{"formula": "Ru2NbSr3O9", "sg": "Cmmm, orthorhombic", "case": "under biaxial strain of -2% in the (001) plane", "xc": "DFT (PBE)", "electronic density of states near the Fermi level (within about 0.4 eV) [states/eV per atom]": 0.355, "spin polarization near the Fermi level [%]": -41.10, "highest spin moment of any atom [Bohr magnetons]": 1.090, "energy difference ΔE with respect to the unstrained lattice [meV/atom]": 12.88, "average in-plane stress (σxx + σyy)/2 (tensile > 0) [GPa]": -7.506}